{"formula": "D513 Ni2Al3(11-20) under a thin melt-quenched TiN layer", "case": "surface cell of 135 Å², layer of 44 atoms/nm², ensemble average over 2 samples", "xc": "PBEsol + Boltzmann transport", "remark": "the same calculation in r2SCAN missed its lab check on pure metals; a learned potential made the layer; so thin a layer can crystallize, which makes the result depend on the cell", "diffuseness 1 - p of electron scattering (share of drift momentum lost, 0 if specular)": 0.836, "added resistivity times thickness per surface of a thick film (averaged over current directions) [μΩ cm nm]": 23.25, "added resistivity times thickness per surface of a thick film (current along [0001]) [μΩ cm nm]": 27.73, "added resistivity times thickness per surface of a thick film (current along [1-100]) [μΩ cm nm]": 18.77}
{"formula": "Cu2O(100) surface bearing 5.6 bridging OH groups per nm², representing the native oxide of copper", "case": "reaction Ru(C6H6)(chd) → C12H13Ru* + H* (by C-H scission, and then H2O leaves to the gas, taking the surface's OH with it; Ru(C6H6)(chd) = (benzene)(1,3-cyclohexadiene)ruthenium), supercell area of 1.43 nm²", "xc": "rev-vdW-DF2//r²SCAN+rVV10", "remark": "r2SCAN+rVV10 missed its lab check on barriers; a lower path may exist", "activation barrier (from the adsorbed state) [eV]": 1.51, "transition-state energy (relative to the separated reactants) [eV]": 0.77}
{"formula": "the reaction Ir(EtCp)(chd)* → Ir(cyclo[C(CHCH3)CHCHCHCH])(chd)* + H* on Ir(111) precovered with 7.4 O per nm²", "case": "1.61 nm² cell, chd: 1,3-cyclohexadiene", "xc": "RPBE//rev-vdW-DF2", "remark": "includes a transfer of charge that depends on the cell, and is probably overstated; an adsorbed state may be short-lived; the barrier may be too high, as the path starts above the reactants' lowest state; the reactant is unbound in this method, so this means little", "activation barrier from the adsorbed reactant [eV]": 1.69}
{"formula": "wurtzite AlN with 33.3% Gd on the cation sublattice", "case": "(0001) film with εxx = εyy = -1% in the film plane, one Al32Gd16N48 SQS supercell, all dipoles reversed together via the layered hexagonal structure", "xc": "r²SCAN", "remark": "the same calculation in r2SCAN+rVV10 missed its lab check; real films switch at far lower fields", "intrinsic coercive field from the path's steepest slope (forward) [MV/cm]": 37.5, "intrinsic coercive field from the path's steepest slope (backward) [MV/cm]": 37.7}
{"formula": "the reaction Rh(acac)(CO)2* + O* → Rh(CH3C(O)CHC(CH2)O)(CO)2* + OH* on Rh(111) precovered with 5.1 O per nm²", "case": "1.57 nm² cell, acac: acetylacetonate", "xc": "rev-vdW-DF2", "C-H distance in the transition state (breaking bond) [Å]": 1.47, "H-O distance in the transition state (forming bond) [Å]": 1.15, "magnitude of the transition state's imaginary frequency (rigid slab) [cm-1]": 889, "net Bader charge on the adsorbate in the transition state [e]": -0.80, "zero-point correction to the forward barrier [eV]": -0.15}
{"formula": "polar orthorhombic Hf0.5Zr0.5O2 (space group 29) with a cation-site Ti fraction of 12.5%", "case": "(001) film, +2% biaxial strain, Hf14Zr14Ti4O64 SQS cell, single domain, axis 1 = long axis, axis 3 ∥ P (fluorite reference)", "xc": "LDA", "remark": "not checked against measurements", "piezoelectric constant d33,f of a clamped film (along its normal) [pm/V]": -7.89}
{"formula": "amorphous SiO2 with 4.1 F per nm²", "case": "etch step (*O)2SiF2 + HF(g) + HF(g) → (*O)SiF3 + *OH + HF(g) (HF breaking the Si-O back bond, with a second HF as the proton's relay), at the Si that starts bonded to F at 1.56, F at 1.58, O at 1.60 and O at 1.61 Å, whose 1.61 Å bond breaks, 1.45 nm² cell", "xc": "r²SCAN+rVV10", "remark": "a lower adsorbed state, with the proton already passed, may exist; one patch of a glass that a learned potential made; one site of one small amorphous model; the surface is metastable, as it has a lower form", "zero-point correction to the activation barrier (from the adsorbed state) [eV]": -0.10, "zero-point correction to the co-adsorption energy of both molecules before reaction [eV]": 0.17}
{"formula": "clean CoSi2(111) surface with Si–Co–Si trilayer termination", "case": "O atom (bonded to 2 Si and Co of the surface) of reacted O3 (split into 2 × O (on Si) and O (on Co and Si)), adsorption density 0.91 nm⁻²", "xc": "r²SCAN ΔSCF on r²SCAN+rVV10 geometries", "remark": "its lab check passed, but had no case like this; other products may be lower", "core-level O 1s binding energy (from the Fermi level, calibrated to one measured line) [eV]": 531.35}
{"formula": "Si(001) surface with a 2×1 surface unit cell and Cl termination", "case": "reaction Sn (second layer) + Si (top layer) → Sn (top layer) + Si (second layer) (direct exchange between the top two layers; the two bonded atoms swap places directly, with no adatom or vacancy to help), surface supercell of 2.36 nm²", "xc": "transition-state theory on rev-vdW-DF2//r²SCAN+rVV10", "remark": "not checked against measurements", "log10 of the rate constant of crossing the barrier in s⁻¹ (400 °C)": -6.4, "log10 of the rate constant of crossing the barrier in s⁻¹ (600 °C)": -1.8, "log10 of the rate constant of crossing the barrier in s⁻¹ (800 °C)": 1.0, "log10 of the rate constant of crossing the barrier in s⁻¹ (1000 °C)": 2.9}
{"formula": "association complex formed by AlCl3 and Al(CH3)3 in the gas phase before they exchange ligands to yield Al(CH3)Cl2 and Al(CH3)2Cl", "case": "singlet spin state", "xc": "r²SCAN-D4//ωB97X-D3(BJ)", "remark": "not checked against measurements", "enthalpy at 298 K relative to the separated reactants [kJ/mol]": -54.5}
{"formula": "Pt substitutional at the W site of freestanding single-layer 2H-WSe2", "xc": "dielectric-dependent range-separated hybrid r²SCAN", "remark": "a charge is only barely stable; such values missed their lab check", "transition level above valence band (-1/-2) [eV]": 2.52, "transition level below conduction band (-1/-2) [eV]": 0.06, "transition level relative to the vacuum level (-1/-2) [eV]": -3.25}
{"formula": "PhSH adsorbed on amorphous Si3N4 with 4.3 NH2 and 4.3 NH per nm²", "case": "molecularly adsorbed at 0.86 per nm²", "xc": "r²SCAN+rVV10", "remark": "one small patch, and a learned potential made the glass; the surface is metastable, as it has a lower form", "deformation energy of the surface [eV]": 0.05, "deformation energy of the adsorbate [eV]": 0.12, "interaction energy of the deformed adsorbate and surface [eV]": -0.98, "nonlocal dispersion term of the adsorption energy [eV]": -0.42}
{"formula": "pristine amorphous Al2O3", "case": "MoO2Cl2 adsorbed on a full inhibitor layer of (dimethylamino)trimethylsilane (bound by SiMe3(NMe2) → SiC4H12N* + CH3*; 0.9 per nm²), supercell area of 1.11 nm²", "xc": "rev-vdW-DF2//r²SCAN+rVV10", "remark": "not checked against measurements; includes a rearrangement of the surface; one patch of a glass that a learned potential made", "molecular adsorption energy (negative if bound) [eV]": -1.52}
{"formula": "hexagonal GaN", "sg": "P63mc", "case": "V_N at an (a+c)-type threading dislocation, b = (1/3)⟨11-23⟩, u = [0001], gliding on (1-100), lowest-energy core of those found, linear defect density 1/(10.4 Å)", "xc": "r²SCAN", "remark": "this method missed its lab check in Si; may not be converged with the cell's size; the clean core glided as it trapped holes", "binding energy to the dislocation (positive if they attract, Fermi level 0.5 eV above the valence band) [eV]": 2.80, "binding energy to the dislocation (positive if they attract, Fermi level 1.99 eV above the valence band) [eV]": 2.97}
{"formula": "amorphous InGaZnO4", "case": "In atom (neighbours O at 2.04, 2.04, 2.12 and 2.15 Å; nearest metal Ga at 2.94 Å; 2.48 Å from the defect) at an O vacancy (charge +2; the missing O was bonded to 2 In and 2 Zn; nearest metals Zn at 2.0 Å, In at 2.2 Å, In at 2.5 Å, Zn at 2.6 Å and Ga at 3.1 Å)", "xc": "HSE06 ΔSCF on r²SCAN geometries", "remark": "not checked against measurements; a learned potential made the glass; includes a lasting rearrangement of the glass; without the cell's charged background, about 0.2 eV higher per unit of positive charge", "core-level In 3d binding-energy shift (relative to its element's mean in the defect-free film) [eV]": 0.90}
{"formula": "isolated Ru adatom at the B-type step (triangular microfacet) on Cu(111)", "xc": "RPBE", "remark": "the same calculation in r2SCAN+rVV10 missed its lab check on metal adatoms; the adatom is metastable, as it's lower once it enters or rearranges the surface", "adsorption energy at the step's foot, from the free atom (negative if bound) [eV]": -3.663}